Calculated properties

At the r2SCAN+rVV10 level, Si(111), each top Si atom capped by one H, after adsorption of 10.4 H nm⁻² (surface area of 1.15 nm² per cell) (remark: a rebuilt layer, which a real surface needn't reach) shows a number of broken back bonds per cell of 6.
According to r2SCAN+rVV10, F/AlN(10-10) with 6.5 F atoms nm⁻² adsorbed on the originally clean surface (surface area of 0.93 nm² per cell) (remark: a rebuilt layer, which a real surface needn't reach) has a number of broken back bonds per cell of 7.
According to r2SCAN+rVV10, Cl-adsorbed β-Si3N4(10-10) (3.0 atoms/nm² added to the pristine surface) (surface area of 1.32 nm² per cell) (remark: a rebuilt layer, which a real surface needn't reach) has a number of broken back bonds per cell of 3.
According to r2SCAN+rVV10, the surface of amorphous HfO2, initially clean, on which O atoms at an areal density of 7.5 nm⁻² have each been replaced with 2 F (surface area of 1.20 nm² per cell) (remark: a rebuilt layer, which a real surface needn't reach; one patch of a glass that a learned potential made; the slab may be too thin) has a number of broken back bonds per cell of 1.
According to r2SCAN+rVV10, α-quartz SiO2(0001), 9.7 geminal silanols/nm², after 3.5 OH/nm² were exchanged for Cl (surface area of 1.44 nm² per cell) has a number of broken back bonds per cell of 0.0.
At the r2SCAN+rVV10 level, the hydroxylated anatase TiO2(001) surface bearing 4.7 terminal OH/nm², after 4.7 OH/nm² were substituted by Cl (surface area of 1.28 nm² per cell) shows a number of broken back bonds per cell of 0.0.
According to r2SCAN+rVV10, Ru(0001), with a quarter layer of O in hcp hollows (2×2), after adsorbing 23.8 F per nm² (1.01 nm² cell) (remark: a rebuilt layer, which a real surface needn't reach) has a number of broken back bonds per cell of 38.
According to r2SCAN+rVV10, OH-terminated amorphous Al2O3 (restructured, HF uptake of 7.2 molecules nm⁻²) (surface area of 1.11 nm² per cell) (remark: a rebuilt layer, which a real surface needn't reach; one patch of a glass that a learned potential made) has a number of broken back bonds per cell of 7.